Simulation summary

ScNiB3(0001) slab (P3m1) / DFT-r2SCAN (remark: on the first side of (0001), O next to Ni, H to B and Ni) / dissociative adsorption barrier of gas-phase H2O (r2SCAN): 0.60 eV / dissociation barrier of adsorbed H2O (r2SCAN): 1.06 eV / r2SCAN TS energy for H2O dissociation relative to the gas-phase molecule and clean surface: 0.6 eV / r²SCAN co-adsorption energy of adjacent H2O fragments: -0.11 eV